1. orthorhombic rhodium silicide (RhSi) (No. 62), Hf solute, rich limits set by the pure elements or spontaneous vacancies, ignoring other compounds: PBEsol on r²SCAN geometries (remark: the same calculation in r2SCAN missed its lab check; may not be converged with the cell's size; this route is in doubt) equilibrium activation energy of diffusion by Rh vacancies, from its most stable site (Rh-rich) 7.18 eV, equilibrium activation energy of diffusion by Rh vacancies, from its most stable site (Si-rich) 3.57 eV
2. cubic rhodium aluminide (RhAl) (No. 221), Os solute, rich limits set by the pure elements or spontaneous vacancies, ignoring other compounds: optB86b-vdW on r²SCAN geometries (remark: the same calculation in r2SCAN missed its lab check) equilibrium activation energy of diffusion by Rh vacancies, from its most stable site (Rh-rich) 6.19 eV, equilibrium activation energy of diffusion by Rh vacancies, from its most stable site (Al-rich) 4.46 eV